compound & space group & case & method & result \\
\hline
LaCu$_{2}$Sn & P6$_{3}$/mmc, #194 & Sn-119 Moessbauer spectrometry & r²SCAN & Sn Mössbauer shift δ (w.r.t. CaSnO$_{3}$ or SnO$_{2}$) 1.58 mm/s; Sn quadrupole splitting 0.48 mm/s; principal EFG component V$_{zz}$ at the Sn site -5.77 ×10²¹ V/m²; Sn-site field-gradient asymmetry parameter 0.00 \\
InSn$_{4}$S$_{5}$ & I4/m, #87 & Sn-119 Moessbauer spectrometry & r²SCAN & Sn Mössbauer shift δ (w.r.t. CaSnO$_{3}$ or SnO$_{2}$) 3.80 mm/s; Sn quadrupole splitting 0.20 mm/s; principal EFG component V$_{zz}$ at the Sn site -2.15 ×10²¹ V/m²; Sn-site field-gradient asymmetry parameter 0.85 \\
Rh$_{4}$Ga$_{3}$Sn & I4/mmm, #139 & Sn-119 Moessbauer spectrometry & r²SCAN & Sn Mössbauer shift δ (w.r.t. CaSnO$_{3}$ or SnO$_{2}$) 1.34 mm/s; Sn quadrupole splitting 0.75 mm/s; principal EFG component V$_{zz}$ at the Sn site -9.00 ×10²¹ V/m²; Sn-site field-gradient asymmetry parameter 0.00 \\
LaNiCuGaSn & P4/nmm, #129 & Sn-119 Moessbauer spectrometry & r²SCAN & Sn Mössbauer shift δ (w.r.t. CaSnO$_{3}$ or SnO$_{2}$) 1.75 mm/s; Sn quadrupole splitting -0.24 mm/s; principal EFG component V$_{zz}$ at the Sn site 2.88 ×10²¹ V/m²; Sn-site field-gradient asymmetry parameter 0.00 \\
BaSrHfSnO$_{6}$ & F$\bar{4}$3m, #216 & Sn-119 Moessbauer spectrometry & r²SCAN & Sn Mössbauer shift δ (w.r.t. CaSnO$_{3}$ or SnO$_{2}$) 0.01 mm/s; Sn quadrupole splitting 0.00 mm/s \\
Sr2SnAs2 & P4/mbm & 119Sn Mössbauer spectrum & r²SCAN+rVV10 & Sn Mössbauer shift δ (w.r.t. CaSnO$_{3}$ or SnO$_{2}$) 2.69 mm/s; Sn quadrupole splitting 2.19 mm/s; principal EFG component V$_{zz}$ at the Sn site -26.4 ×10²¹ V/m²; Sn-site field-gradient asymmetry parameter 0.00 \\
Cu$_{3}$Sn & Pm$\bar{3}$m, #221 & Sn-119 Moessbauer spectrometry & r²SCAN & Sn Mössbauer shift δ (w.r.t. CaSnO$_{3}$ or SnO$_{2}$) 1.58 mm/s; Sn quadrupole splitting 0.00 mm/s \\
C$_{12}$H$_{14}$F$_{3}$NO$_{4}$SSn & P$\bar{1}$, #2 & Sn-119 Moessbauer spectrometry & r²SCAN+rVV10 & Sn Mössbauer shift δ (w.r.t. CaSnO$_{3}$ or SnO$_{2}$) 3.39 mm/s; Sn quadrupole splitting 3.01 mm/s; principal EFG component V$_{zz}$ at the Sn site -35.7 ×10²¹ V/m²; Sn-site field-gradient asymmetry parameter 0.32 \\
ZrSnTe$_{3}$ & Pnma, #62 & Sn-119 Moessbauer spectrometry & r²SCAN+rVV10 & Sn Mössbauer shift δ (w.r.t. CaSnO$_{3}$ or SnO$_{2}$) 3.26 mm/s; Sn quadrupole splitting 0.64 mm/s; principal EFG component V$_{zz}$ at the Sn site -7.18 ×10²¹ V/m²; Sn-site field-gradient asymmetry parameter 0.67 \\
MgSnGeCl6 & P42nm & 119Sn Mössbauer spectrum & r²SCAN+rVV10 & Sn Mössbauer shift δ (w.r.t. CaSnO$_{3}$ or SnO$_{2}$) 4.40 mm/s; Sn quadrupole splitting 0.24 mm/s; principal EFG component V$_{zz}$ at the Sn site -2.66 ×10²¹ V/m²; Sn-site field-gradient asymmetry parameter 0.80 \\
CaNiSn$_{2}$ & Cmcm, #63 & Sn-119 Moessbauer spectrometry & r²SCAN & Sn Mössbauer shift δ (w.r.t. CaSnO$_{3}$ or SnO$_{2}$) 2.00 mm/s; Sn quadrupole splitting -1.10 mm/s; principal EFG component V$_{zz}$ at the Sn site 13.0 ×10²¹ V/m²; Sn-site field-gradient asymmetry parameter 0.41 \\
SrPt2AlSn & P4/nmm & 119Sn Mössbauer spectrum & r²SCAN & Sn Mössbauer shift δ (w.r.t. CaSnO$_{3}$ or SnO$_{2}$) 1.70 mm/s; Sn quadrupole splitting 0.15 mm/s; principal EFG component V$_{zz}$ at the Sn site -1.83 ×10²¹ V/m²; Sn-site field-gradient asymmetry parameter 0.00 \\